Simulation summary

HSE06-D3(BJ)//r2SCAN+rVV10 predicts that the reaction Hf(NEtMe)4 → Hf(NEtMe)3* + NEtMe* (with further changes of bonds; Hf(NEtMe)4 = tetrakis(ethylmethylamido)hafnium) on OH-terminated monoclinic HfO2(-111) (2.3 terminal and 2.3 bridging OH nm⁻²) (in-plane cell area 1.31 nm²) (remark: not checked against measurements; other bonds change too) has an E(adsorbed products) − E(separated reactants), with the surface annealed of -3.55 eV.